MoO2Cl2 on the Si-terminated (110) surface of Mo3Si was studied in detailed balance with unit sticking on RPBE//rev-vdW-DF2 (remark: the same calculation in rev-vdW-DF2 missed its lab check on binding energies), where its log10 k_des (s⁻¹) at 200 °C equals 8.9, its log10 k_des (s⁻¹) at 300 °C equals 10.6 and its log10 k_des (s⁻¹) at 400 °C equals 11.7.

the aqueous cleavage of the Si-N bond of Si(NH2)2(OH)-N(SiH3)2 (a cluster model of silicon nitride) by water (helped by H3PO4) (3 further explicit waters, etchant at 1 mol/L, associative path) was studied in ωB97M-V/SMD//B3LYP-D4 (remark: this method missed its lab check; probably overstates the barrier, as another protonated group would leave first; ωB97M-V's Si-N barriers are far below those from measured etch rates), where its gas-phase electronic energy component of the Gibbs free energy of activation at 25 °C equals 137.0 kJ mol⁻¹, its ΔΔG‡_solv (continuum model, 25 °C) equals -79.4 kJ mol⁻¹, its zero-point component ΔE_ZPE of the Gibbs activation energy at 25 °C equals -0.1 kJ mol⁻¹, its thermal enthalpy term ΔH‡_therm of the Gibbs energy of activation at 25 °C equals -1.3 kJ mol⁻¹ and its entropic barrier −TΔS‡ at 25 °C equals 2.3 kJ mol⁻¹.

Within r2SCAN+rVV10, the reaction EtSH → SEt* + H* (by S-H scission; EtSH = ethanethiol) on OH-terminated amorphous Al2O3 (7.2 OH nm⁻²) (1.11 nm² cell) (remark: this method missed its lab check on barriers; one patch of a glass that a learned potential made; the slab has a lower form) is found to have an activation energy from the adsorbed state of 0.65 eV and a transition-state energy referenced to the reactants at infinite separation of -0.20 eV.

The etch step PF3(g) → F (on 1 Si) + PF2 (on 1 Si) (PF3 breaking its P-F bond) on clean Si(100)-p(2×2) with asymmetric dimers (1.18 nm² cell) was studied in RPBE//r2SCAN+rVV10 (remark: not checked against measurements), where its ΔE_ads prior to reaction (< 0 when bound) equals -0.25 eV, its reaction energy from separated reactants to product equals -1.27 eV and its product energy relative to the separated reactants at the best site found equals -1.22 eV.

The 24 In atoms in underdense amorphous InGaZnO4 of density 5.24 g/cm³ (defect-free, quenched sample 7) was studied in HSE06 on r2SCAN geometries (remark: such values missed their lab check, which had only other elements; a learned potential made the glass), where its average magnitude of the ¹¹⁵In quadrupole coupling constant C_Q over all In atoms equals 218 MHz, its ¹¹⁵In QCC C_Q (mean magnitude over the 4 atoms with an oxygen coordination number of 4) equals 299 MHz, its ¹¹⁵In QCC C_Q (mean magnitude over the 14 atoms with an oxygen coordination number of 5) equals 206 MHz and its ¹¹⁵In QCC C_Q (mean magnitude over the 6 atoms with an oxygen coordination number of 6) equals 192 MHz.

Al-substituting Si at the [001] symmetric tilt Σ5 (210) grain boundary in CsCl-type RuAl (one solute atom per 1.19 nm²) was studied in RPBE (remark: not checked against measurements), where its Rice-Wang embrittlement energy per solute atom, signed negative for embrittlers and positive for cohesion enhancers, solute not redistributed after cleavage equals 0.52 eV.

Within ωB97X-D3(BJ), gaseous Ru(OH)3⁻ (singlet, anion of: trihydroxoruthenium) (remark: a ground state's spin is unsure) is found to have a Ru–O distance (center to ligand) of 1.882 Å and a ∠O–Ru–O of 120 °.

Within RPBE, Si-doped Σ9 (114)[1-10] symmetric tilt grain boundary in bcc W (one solute atom per 0.85 nm²) (remark: only its sign in r2SCAN was checked against measurements) is found to have a Rice-Wang embrittlement energy per solute atom, signed negative for embrittlers and positive for cohesion enhancers, solute not redistributed after cleavage of -1.01 eV.

The reaction O-H* + MoOCl4 → O-MoOCl3* + HCl at a full inhibitor layer of bis(dimethylamino)dimethylsilane (bound by SiMe2(NMe2)2 + H* → SiC4H12N* + C2H7N; 2.1 per nm²), less one molecule per cell, on OH-terminated amorphous SiO2 (4.1 OH nm⁻²) (1.45 nm² cell) was studied in r2SCAN+rVV10 (remark: one patch of a glass that a learned potential made; the reference layer relaxed to a lower form; the slab has a lower form), where its H–Cl distance between the reacting atoms in the transition state equals 1.47 Å, its Mo–O distance between the reacting atoms in the transition state equals 2.10 Å, its O–H distance between the reacting atoms in the transition state equals 1.33 Å and its Mo–Cl distance between the reacting atoms in the transition state equals 2.89 Å.

zinc-blende-type Al0.67Sc0.33N alloyed with In at a cation fraction of 4.17% (stress-free, one quasi-random Al30Sc16In2N48 cell) was studied in DFT (r2SCAN) (remark: not checked against measurements), where its relative energy (wurtzite phase = 0) equals 98.8 meV per formula unit.

Within PBEsol ΔSCF on r2SCAN+rVV10 geometries, a Ta atom (in C10H31N5Ta; bonded to 5 N, and to O of the surface) of reacted Ta(NMe2)5 (turned into C10H31N5Ta (with H from the slab, on Hf and O)) on hydroxylated monoclinic HfO2(-111), with 2.3 terminal OH and 2.3 bridging OH per nm² (coverage 0.76 per nm²) (remark: not checked against measurements; other products may be lower; less sure for a transition metal in a compound) is found to have a core-level Ta 4f7/2 binding-energy shift (relative to Ta bonded to 5 N in gaseous Ta(NMe2)5) of 0.09 eV.

Within LAK on r2SCAN geometries, an O atom (bonded to 4 In; 3.02 Å from the defect) at interstitial H (charge -1; as a hydroxyl; nearest metals In at 2.6 Å, Ga at 2.7 Å, In at 2.8 Å, In at 2.9 Å and In at 2.9 Å) in a-InGaZnO (In:Ga:Zn = 2:2:1) (remark: such values missed their lab check; a learned potential made the glass; the structure isn't a minimum in HSE06; metals trap two of the electrons, and in HSE06 such forms are almost never as stable as charge +1; includes a lasting rearrangement of the glass) is found to have a ¹⁷O quadrupole coupling constant (C_Q) of 1.80 MHz.

Within transition-state theory on optB88-vdW//r2SCAN+rVV10, the reaction Hf(NMe2)4 → C8H23HfN4* + H* (by C-H scission; Hf(NMe2)4 = tetrakis(dimethylamido)hafnium) at a full inhibitor layer of diethyl sulfide (bound by Et2S → C2H5S* + C2H5*; 2.5 per nm²), less one molecule per cell, on clean Ru(0001) (1.57 nm² cell, gas at 10 Pa) (remark: not checked against measurements; the inhibitors move aside, over an unknown barrier; with estimated vibrations) is found to have an activation energy for reaction out of the adsorbed state from the Arrhenius equation at 250 °C of 0.57 eV, a log10 of the first-order rate constant for reaction of the adsorbed species, in s⁻¹, at 250 °C of 3.1 and a lg of the reactive collision probability at the surface at 250 °C of -4.0.

Within DFT-PBEsol, Hf0.5Zr0.5O2 in space group Pca2₁ (No. 29) ((101) film at +3% biaxial strain, one quasi-random Hf16Zr16O64 cell) (remark: not checked against measurements) is found to have a theoretical E_g of 3.9 eV.

Within HSE06 on r2SCAN geometries, an H atom (neighbours In at 1.73 Å (which has 4 O); nearest O at 2.90 and 2.94 Å) at an O vacancy holding one H (charge -1; as H on metal; the missing O was bonded to 3 In; nearest metals In at 2.1 Å, In at 2.1 Å, In at 2.3 Å, In at 3.5 Å and Zn at 3.5 Å) in amorphous In-Zn oxide (In:Zn = 1:5) (remark: such values missed their lab check, which had only other elements; a learned potential made the glass; it may ionize in a larger cell; metals trap two of the electrons, and in HSE06 such forms are almost never as stable as charge +1) is found to have a ²H NMR quadrupolar coupling parameter C_Q of 0.061 MHz and an asymmetry parameter η of the electric field gradient tensor of 0.11.

Within DFT (r2SCAN), wurtzite-type AlN with calcium substituted on 8.33% and silicon on 8.33% of the cation sites ((0001) film at -3% biaxial strain, one quasi-random Al40Ca4Si4N48 cell) (remark: the same calculation in r2SCAN+rVV10 missed its lab check) is found to have a k_t^2 of 2.3 %.